First-principles data

| crystal | system | theory | remark | shortest Si-O bond length between adsorbate and surface [Å] | minimum H-bond length, surface O-H···Cl (H···acceptor distance) [Å] | largest change in Si-Cl bond length on adsorption [Å] | largest change in Si-H bond length on adsorption [Å] |
|---|---|---|---|---|---|---|---|
| SiH2Cl2 adsorbed on AlN(0001), with OH on three in four of the top Al atoms and H2O on the rest | coverage 1.00 per nm², intact | r2SCAN+rVV10 | the slab has an unscreened polarization field; the surface is metastable, as it has a lower form; at best metastable, as a reacted form is lower in r2SCAN+rVV10; a bond of the surface opens | 1.63 | 2.13 | 0.242 | 0.026 |